Task: estimate the HSE06 result for SrMnHfN3 (P21/m).
Answer: calculated minimum direct band gap 1.39 eV and calculated fundamental gap including spin–orbit effects 1.17 eV

Q: What does HSE06 give for Na5AgP2 (P63/mmc)?
A: The calculated band gap is 1.24 eV.

Q: What does r²SCAN give for Pd3Cu3Zn2 (Pmmm)?
A: The resistivity–mean free path product along the worst axis is 14.8 ×10⁻¹⁶ Ω m².

Q: What does r²SCAN give for ordered Zr3In0.5Ga0.5 (P4/mmm)?
A: The 450 nm reflectance is 54 %, the 550 nm reflectance is 57 %, the 633 nm reflectance is 56 % and the 650 nm reflectance is 56 %.

Q: What does r²SCAN give for La2CoPt3Si4 (P-4m2)?
A: The modulus of elasticity in shear is 68.4 GPa, the tensile modulus is 177 GPa, the Poisson's ratio σ is 0.29, the calculated density is 9.61 g cm⁻³, the bulk modulus (K) is 143 GPa and the A^U is 0.32.

Task: estimate the r²SCAN result for La2B5 (C2/c).
Answer: bulk modulus B0 104 GPa

Q: What does HSE06 give for K3TlCe3S8 (R-3m)?
A: The calculated band gap is 0.77 eV.

Task: estimate the r²SCAN result for Ni7GaB2 (I4/mmm).
Answer: imaginary part of the interband dielectric function at 3 eV 12 and imaginary part of the interband dielectric function at 5 eV 7.8

Task: estimate the r2SCAN+rVV10 result for C16H12CoO6 (P21/c).
Answer: bulk modulus B0 29 GPa

Task: estimate the r2SCAN+U+rVV10 result for HgFeBr4 (P-42c).
Answer: energy separation to the next valence band of the same spin 0.69 eV

Task: estimate the r2SCAN+rVV10 result for HgIn2NpCl6 (R3).
Answer: nearest-neighbour Np–Cl distance 2.61 Å, nearest-neighbour In–Cl distance 3.00 Å and nearest-neighbour Hg–In distance 3.38 Å

Task: estimate the r²SCAN result for Na3Ce2MnS6 (C2/m).
Answer: Js 0.26 T and Fermi-level spin polarization 100 %

Task: estimate the r2SCAN+rVV10 result for Cs6Au2ClF3 (C2/m).
Answer: average Bader volume of Cs 36.5 Å^3, average Bader volume of Au 38.0 Å^3, average Bader volume of Cl 37.8 Å^3 and average Bader volume of F 18.6 Å^3

Q: What does r²SCAN give for Nb3Ru3Ge2Si (P31m)?
A: The density of states at the Fermi level is 0.62 per eV per atom.

Task: estimate the r²SCAN result for Rh5Ga2Ge (Pbam).
Answer: plasma frequency ωp 2.53 eV, rms Fermi velocity ⟨v_F²⟩^(1/2) 2.81 ×10⁵ m/s, figure of merit ρ0λ 23.1 ×10⁻¹⁶ Ω m², smallest principal plasma frequency 2.09 eV, largest intraband plasma frequency 3.11 eV and product of resistivity and electron mean free path along the most favourable axis 16.4 ×10⁻¹⁶ Ω m²

Task: estimate the r²SCAN result for CaNb2S4 (Pbcm).
Answer: E(VB) − E(VB−1) 0.51 eV

Q: What does r2SCAN+U give for Mn2CrTi3(PO4)6 (R3)?
A: The B/G is 2.17, the longitudinal acoustic velocity is 8.25 km/s, the transverse sound velocity is 4.41 km/s, the average elastic wave velocity vm is 4.92 km/s, the Debye temperature (ΘD) is 634 K and the minimum lattice contribution to the thermal conductivity is 1.8 W m-1 K-1.

Q: What does r²SCAN give for ErTiSi (P4/nmm)?
A: The Er 5d electron count per atom (filled states) is 2.1, the occupied Er 5d band centre relative to EF is -1.93 eV, the Ti 3d electron count per atom (filled states) is 2.9, the occupied Ti 3d band centre relative to EF is -1.39 eV, the Si 3p electron count per atom (filled states) is 3.3 and the occupied Si 3p band centre relative to EF is -2.41 eV.

Q: What does r²SCAN give for CaIn2Ga (P4/mmm)?
A: The magnitude of CQ(In) is 111 MHz, the frequency of the uppermost In NQR line is 18.1 MHz, the Vzz(Ga) is 4.66 ×10²¹ V/m², the electric field gradient asymmetry η at the gallium nucleus is 0.00, the magnitude of CQ(Ga) is 19.3 MHz and the frequency of the uppermost Ga NQR line is 9.63 MHz.

Q: What does r²SCAN give for Ba3Au4Ga4 (Immm)?
A: The stiffness coefficient c44 is 15.7 GPa, the stiffness coefficient c55 is 19.3 GPa and the stiffness coefficient c66 is 13.4 GPa.

Q: What does r²SCAN give for SrNi2In (R3m)?
A: The magnitude of CQ(In) is 125 MHz and the frequency of the uppermost In NQR line is 20.9 MHz.

Q: What does r²SCAN give for Sr2PdPtZn (Imm2)?
A: The imaginary part of the interband dielectric function at 3 eV is 7.2 and the imaginary part of the interband dielectric function at 5 eV is 4.7.

Q: What does r2SCAN+rVV10 give for V2MoTe5Se (Cm)?
A: The magnitude of CQ(Mo) is 5.67 MHz, the frequency of the uppermost Mo NQR line is 1.67 MHz, the Vzz(Se) is -10.6 ×10²¹ V/m² and the electric field gradient asymmetry η at the selenium nucleus is 0.30.

Q: What does r²SCAN give for WRu3 (P63/mmc)?
A: The 450 nm reflectance is 61 %, the 550 nm reflectance is 62 %, the 633 nm reflectance is 60 % and the 650 nm reflectance is 59 %.